DFT results

Ti3InN (space group Pm-3m), -2.4% uniaxial strain along [001], other dimensions held; GGA-PBEsol; strain energy Es 5.050 meV per atom; uniaxial normal stress (compression negative) -5.349 GPa
YLu2TaO7 (space group Cmcm); GGA-PBEsol; average volume per atom 12.6 Å³/atom